DFT results

compound	symmetry	case	theory	remark	result
Ba$_{2}$AlSnAs	P2$_{1}$/m	-	r2SCAN meta-GGA	-	shear modulus (Hill average) 16.71 GPa; Young's modulus (Hill average) 42.20 GPa; Poisson's ratio (Hill average) 0.263; longitudinal speed of sound in a polycrystal 3.394 km/s; transverse speed of sound in a polycrystal 1.925 km/s; elastic Debye temperature 192.2 K
SrMnSi	P4/nmm	-	DFT (PBEsol)	-	calculated band gap 0.00 eV
ThSb	Pm-3m	(110) surface, 10.8 Å film	v2-sregTM	-	density of states within about 0.2 eV of the Fermi level 0.903 states/eV per atom
MoPt2	Immm	(110) surface, 11.3 Å film	r2SCAN meta-GGA	-	mean distance to the nearest neighbour 2.674 Å; distance between the film's outermost nuclei 9.056 Å; shortest distance between two atoms 2.600 Å
AgIn$_{5}$	P4/mmm	-	DFT (PBEsol)	-	density of states within about 0.2 eV of the Fermi level 0.387 states/eV per atom; elastic constant C11 60.26 GPa; elastic constant C12 36.44 GPa; elastic constant C13 52.77 GPa; elastic constant C33 43.72 GPa; elastic constant C44 -5.87 GPa
GeSi$_{8}$C	Cm	Sn on the Ge site, 1 out of 4	r2SCAN meta-GGA	-	lattice constant a 19.43 Å; lattice constant b 3.712 Å; lattice constant c 5.261 Å; mean distance from the doped site to its 4 nearest neighbours 2.518 Å; change in volume per atom 1.279 %
Mg$_{2}$Cd$_{2}$Zn$_{2}$Se$_{5}$S	C2	-	PET-OMat-S (machine-learned potential)	-	volume 26.1 Å³ per atom
LaCoBN	P4/nmm	(100)-oriented surface, d$_{slab}$ = 5.5 Å	PBEsol+DMFT	-	largest lasting moment of a d shell in the paramagnet 0.210 μB; largest instantaneous moment of a d shell 1.433 μB; mass enhancement of the quasiparticles 1.323
Ba$_{3}$SiO$_{5}$	P$\bar{4}$3m	Bi on the Si site, 1 out of 4	AM05	-	calculated widest gap near the Fermi level 2.181 eV; calculated gap between filled and empty levels 0.303 eV
LiHZnCO$_{4}$	Pmn2$_{1}$	-	r2SCAN meta-GGA	-	calculated widest gap near the Fermi level 4.510 eV; calculated gap between filled and empty levels 4.510 eV
Sr$_{4}$ScTi$_{3}$O$_{12}$	Im$\bar{3}$m	neutral Sc-on-Ti antisite, relative to the pure elements, supercell of 40 atoms	optPBE-vdW	doubtful: it includes the strain energy of another functional's geometry	formation energy 2.19 eV
Ga$_{2}$Al$_{5}$P$_{7}$	Imm2	neutral Al vacancy (site 3 of 3), 28-atom host supercell	DD-r²SCANH	doubtful: the moment doesn't fit the electron count, so bands are partly filled on this k-mesh	calculated widest gap near the Fermi level 1.203 eV; calculated gap between filled and empty levels 0.000 eV; net spin moment of the cell 1.5 μB; largest spin moment on one atom 0.223 μB
Al2B2P3Sb	R3m	neutral Sb-on-P antisite (site 3 of 3), 32-atom cell, from the pure elements	HSE06 hybrid DFT	doubtful: it includes the strain energy of another functional's geometry	formation energy 0.37 eV
Hf$_{4}$AuGeN$_{2}$	P$\bar{6}$m2	(11$\bar{2}$0)-oriented surface, d$_{slab}$ = 8.0 Å	HSE06 hybrid DFT	-	calculated band gap 0.00 eV
La$_{8}$CuSn$_{2}$	P$\bar{1}$	(010)-oriented surface, d$_{slab}$ = 6.4 Å	HSE06 hybrid DFT	-	work function 3.18 eV
Mn4Si2Y	Cmmm, #65	(110) facet, t_film = 14.7 Å	HSE06 hybrid DFT	-	density of states within about 0.2 eV of the Fermi level 0.441 states/eV per atom
KNaTa$_{2}$O$_{6}$	P4/mmm	-	r2SCAN meta-GGA	doubtful: two programs disagree under PBEsol	formation energy -2.93 eV per atom
PdCu$_{4}$	C2/m	-	PET-OMat-S (machine-learned potential)	-	lowest optical phonon at the zone centre (negative if imaginary) 139.6 cm⁻¹
CuTiGe	Pnma	(010)-oriented surface, d$_{slab}$ = 7.6 Å	DFT (PBEsol)	-	density of states within about 0.2 eV of the Fermi level 0.798 states/eV per atom
WSi$_{2}$C$_{3}$	I$\bar{4}$m2	(100)-oriented surface, d$_{slab}$ = 6.2 Å	DFT-LDA	-	density of states within about 0.2 eV of the Fermi level 0.467 states/eV per atom
Ti$_{3}$Mo$_{2}$Pt	Cmmm	(010)-oriented surface, d$_{slab}$ = 6.6 Å	HSE06 hybrid DFT	doubtful: it includes the strain energy of another functional's geometry	surface energy 2.35 J/m²
HfZrN$_{2}$	P6$_{3}$/mmc	(11$\bar{2}$0)-oriented surface, d$_{slab}$ = 6.3 Å	HSE06 hybrid DFT	-	density of states within about 0.2 eV of the Fermi level 0.143 states/eV per atom
Hf$_{2}$CuSi$_{4}$	Cmcm	(001)-oriented surface, d$_{slab}$ = 7.3 Å	HISS	doubtful: it includes the strain energy of another functional's geometry	surface energy 2.01 J/m²
Cu$_{3}$O	P$\bar{3}$1m	-	MACE-MPA-0 (machine-learned potential)	-	formation energy -0.24 eV per atom